Within HSE06, CuBeP (P63mc) is found to have a calculated VBM–CBM gap of 0.0 eV.